Computed values

According to PET-OMAD-S (machine-learned potential), Ga2NAs (space group P-4m2) (+3.38% shear strain between [100] and [001]) (remark: without LO-TO splitting) has a highest optical phonon frequency at Γ of 468 cm-1. At the DFT (PBE) level, Hf3ZrTiN5 (space group Imm2) shows a D(E) averaged from about 0.2 eV below to about 0.2 eV above EF of 0.341 states/eV per atom. At the DFT (PBE) level, GeZr2SiO8 (space group Cmm2) (on the lattice of HfZr2SiO8) shows a directionally averaged hole effective mass (harmonic mean) of 2.273 m0. According to DFT (PBE), Hf2CrN3 (space group P-3m1) (remark: not the ground state) has a V/N of 10.7 Å3/atom. According to DFT (PBEsol), ScGaP2O8 (space group P-4) has an effective mass of electrons of 0.71 m0. At the DFT (PBEsol) level, InAl3P2As2 (space group R3m) (at a pressure of 1 GPa) shows a (V − V0)/V0 of -1.304 %. At the DFT (PBE) level, NbZrCrN3 (space group I4mm) (under biaxial strain of +1% in the (001) plane, other dimensions fixed) shows a D(E) averaged from about 0.4 eV below to about 0.4 eV above EF of 0.407 states/eV per atom, a strain energy of 4.058 meV/atom and an average in-plane stress (σxx + σyy)/2 (tensile > 0) of 5.861 GPa. At the SevenNet-l3i5+D3(BJ) (machine-learned potential) level, HfSiC2 (space group R3m) (+1.5% biaxial strain in the (0001) plane) shows a V/N of 13.3 Å3/atom.